At the r²SCAN+rVV10 level, the band of the symmetric Si-C stretch of CH3 bonded to Si (mixed with the symmetric Si-O stretch of O bonded to two Si; one mode per cell) at the reacting site before the step O-SiMe3* + MgCp2 → O-Mg(C5H5)* + Si(C5H5)Me3 (earlier: SiMe3(NMe2) binds at O-H and loses NMe2 as HNMe2) on α-cristobalite SiO$_{2}$(101) with a single-silanol density of 4.9 nm⁻² (1.6 nm² cell) shows a mean bond distance of the stretching bonds of 1.860 Å and a bond-projected interatomic force constant in Cartesian coordinates of 15.3 eV/Å².